First-principles data

## CuPa₂O₆ in Cmce, element: Cu
r²SCAN results
principal EFG component V_zz at Cu: -10.98 10²¹ V/m²
field-gradient asymmetry (V_xx − V_yy)/V_zz at the Cu nucleus: 0.12
⁶³Cu quadrupole coupling constant: 58.39 MHz
ν_NQR(⁶³Cu): 29.27 MHz